Compound & System & Functional & Remark & Result \\
\hline
m-zirconium dioxide & In(Zr), charge 0, spin 1/2, about C1 symmetry, nucleus: O with 2 Zr at 2.02 to 2.15 Å and 1 In at 2.12 Å, 3.04 Å from the atom with the most spin & r2SCAN on HSE06 geometries & a lower, rearranged state exists & C_Q(¹⁷O) -2.49 MHz; Voronoi spin population of the atom 0.023 electrons \\
the gas-phase dissociative ionization e⁻ + Co(CO)2(NO)(PMe3) → Co(CO)2(NO)⁺ + PMe3 + 2 e⁻ & - & ωB97M-V//ωB97X-D3(BJ) & not checked against measurements; far from the other functionals; spin-contaminated & 0 K thermochemical threshold energy 8.84 eV \\